Computed values

Q: What does r2SCAN+rVV10 on r2SCAN geometries give for (111) cleavage through a layer of substitutional Mn on Cu sites in Cu (space group Fm-3m, #225) (1 Mn per 2 primitive in-plane unit cells (planar density 9.04 × 10¹⁴ cm⁻²), electrically neutral cell, fracture plane between layers initially 2.06 Å apart) (remark: not checked against measurements)?
A: The rigid ΔW_sep per Mn atom (doped minus pure crystal) is -0.02 eV, the σ_max of the rigid traction–separation curve (estimated at the r²SCAN peak position) is 23.9 GPa and the relative change in peak traction compared with the pure crystal, estimated at the r2SCAN peak opening is -0.8 %.